Calculated properties

## Cs₂AuI (space group No. 123)
LDA results
enthalpy of formation: -1.1 eV atom⁻¹

## TiTa2W3 (space group P-3m1)
PET-OMat-S (machine-learned potential) results
remark: without LO-TO splitting
highest optical phonon frequency at Γ: 251 cm⁻¹